| crystal | space group | case | method | remark | result | measured |
|---|---|---|---|---|---|---|
| Ag$_{2}$CrPd$_{9}$ | No. 123 | titanium at the chromium position, 1 in 4 | DFT-r2SCAN | not the ground state | mean density of states in a window of roughly ±0.4 eV centred on E$_{F}$ 0.975 states/eV per atom; spin polarisation of the electronic states near the Fermi level 4.25 %; max. atomic spin moment m$_{s}$ 3.385 μB | - |
| PbSeTeZn | - | thallium at the lead position in a sheet, 1 in 9 | DFT-r2SCAN | - | substitution energy 0.79 eV | - |
| SrScAs | P4/nmm | - | DFT-HSE06 | doubtful: it includes the strain energy of another functional's geometry | formation energy from the elements -1.00 eV per atom | - |
| HgKTeTl | No. 216 | bismuth at the tellurium position, 1 in 8 | DFT-HSE06 | doubtful: it includes the strain energy of another functional's geometry | substitution energy 1.82 eV | - |
| CaLa | No. 129 | - | MS-B86bl | - | mean density of states in a window of roughly ±0.2 eV centred on E$_{F}$ 1.295 states/eV per atom | - |
| RhNbO4 | P2/c | - | BEEF-vdW | - | m$_{h}$* (harmonic average over directions) 1.587 mₑ | - |
| HfO$_{8}$Ta$_{2}$Ti | No. 8 | neutral oxygen vacancy (site 7 of 8), 36-atom cell | r2SCAN+D3(BJ) | doubtful: the average over energy may be far from the value at the Fermi level itself, and can even change the other way | mean density of states in a window of roughly ±0.4 eV centred on E$_{F}$ 0.235 states/eV per atom | - |
| MgScZn$_{3}$(001) slab | No. 63 | 8.7 Å film | r2SCAN+rVV10 | - | mean density of states in a window of roughly ±0.2 eV centred on E$_{F}$ 0.697 states/eV per atom | - |
| α′-Ag$_{3}$In(111) slab | No. 221 | 7.2 Å film | optB86b-vdW | doubtful: the k-mesh, or the interpolation on it, may be too coarse | mean density of states in a window of roughly ±0.2 eV centred on E$_{F}$ 0.533 states/eV per atom | - |
| MoV$_{5}$ | No. 164 | tungsten at the vanadium position (site 1 of 3), 1 in 30 | r2SCAN+SOC | doubtful: it includes the strain energy of another functional's geometry | substitution energy -0.10 eV | - |
| In2Al | Fddd | neutral Al-on-In antisite (13-fold site), 36-atom cell | DFT (LDA) | - | mean density of states in a window of roughly ±0.4 eV centred on E$_{F}$ 0.448 states/eV per atom | - |
| cesium tetrafluoroantimonate(100) slab | No. 5 | 15.1 Å film | SevenNet-0+D3(BJ) (machine-learned potential) | - | surface energy 0.21 J m⁻² | - |
| C$_{5}$Ta$_{2}$Zr$_{3}$ | No. 12 | - | DFT-HSE06 | - | mean density of states in a window of roughly ±0.4 eV centred on E$_{F}$ 0.208 states/eV per atom | - |
| ordered Hf$_{0.25}$Ti$_{0.75}$Si | No. 26 | - | mBEEF | - | calculated band gap E$_{g}$ 0.00 eV | - |
| LiCNS | Pnma | (010) surface, 5.4 Å film | DFT-HSE06 | - | mean nearest-neighbour distance 1.496 Å; distance between the top and bottom atomic planes of the slab 6.008 Å; shortest interatomic contact 1.172 Å | - |
| ordered W$_{0.8}$Mo$_{0.2}$Si$_{2}$(100) slab | No. 12 | 8.3 Å film | DFT-r2SCAN | - | surface energy 2.58 J m⁻² | - |
| Al$_{5}$MgSc$_{4}$(101) slab | No. 123 | 9.3 Å film | DFT (LDA) | - | mean density of states in a window of roughly ±0.2 eV centred on E$_{F}$ 0.922 states/eV per atom | - |
| CSbTi$_{2}$(11-20) slab | No. 166 | 4.8 Å film | DFT-HSE06 | - | calculated band gap E$_{g}$ 0.00 eV | - |
| As$_{2}$CaY$_{2}$(100) slab | No. 127 | 7.8 Å film | DFT-HSE06 | doubtful: this k-mesh is coarse for a metal | electron affinity (EA) 3.21 eV | - |
| Zn3Ta2O8 | C2/c | Zr substituting for Ta, 1 in 4 | DFT-PBEsol | doubtful: the moment doesn't fit the electron count, so bands are partly filled on this k-mesh | total spin moment per cell 0.894 μB; max. atomic spin moment m$_{s}$ 0.116 μB | - |
| AsKNa$_{2}$S$_{4}$ | No. 121 | neutral arsenic vacancy, 32-atom cell, from the pure elements | r2SCAN+D3(BJ)-ATM | - | formation enthalpy 5.37 eV | - |
| alpha-SnO | P4/nmm | - | r2SCAN+D3(BJ) | - | lattice parameter a 3.800 Å; unit-cell parameter c 4.769 Å; mass per unit volume 6.497 g cm⁻³; mean nearest-neighbour distance 2.221 Å; mean interlayer d-spacing 4.769 Å | a = 3.79, c = 4.83 Å (romarchite), density = 6.398 g/cm³ (romarchite, X-ray density) |
| Ag$_{2}$LaSi$_{2}$(100) slab | No. 139 | 4.3 Å film | DFT-HSE06 | - | calculated band gap E$_{g}$ 0.00 eV | - |
| NbNi$_{4}$(001) slab | No. 74 | 12.2 Å film | DFT-HSE06 | - | work function Φ 4.58 eV | - |
| MgPb$_{4}$S$_{2}$Se$_{3}$(11-20) slab | No. 160 | 8.3 Å film | r2SCAN+rVV10 | doubtful: the cells may differ in a second way, such as a distortion that only some of them made, so their differences needn't come from the stated change | surface energy 0.43 J m⁻² | - |
| UB2C | Pmma, No. 51 | (001) surface plane, 4.1 Å film | DFT-HSE06 | - | mean density of states in a window of roughly ±0.2 eV centred on E$_{F}$ 0.263 states/eV per atom | - |
| CsH | P-6m2 | neutral H vacancy, 36-atom cell, Cs-rich | WC | doubtful: it includes the strain energy of another functional's geometry | formation enthalpy 0.71 eV | - |
| AgAlCo$_{2}$(11-20) slab | No. 187 | 6.7 Å film | DFT-PBEsol | - | net magnetic moment μ 0.55 μB per atom | - |
| Co$_{2}$IrMoSi$_{3}$Ti$_{2}$ | No. 6 | - | DFT-r2SCAN | - | formation energy from the elements -0.71 eV per atom | - |
| CdMgSe$_{3}$Zn(010) slab | No. 44 | 4.2 Å film | r2SCAN+D3(BJ) | - | calculated band gap E$_{g}$ 2.68 eV | - |
| GeNbPd | No. 189 | neutral palladium-on-germanium antisite (next to 3 Nb and 6 Pd), 27-atom cell, from the pure elements | DFT-r2SCAN | - | formation enthalpy 0.99 eV | - |
| Al$_{2}$BaPt$_{2}$ | No. 67 | zinc at the aluminum position (4-fold site), 1 in 12 | DFT-PBEsol | - | mean density of states in a window of roughly ±0.4 eV centred on E$_{F}$ 0.548 states/eV per atom | - |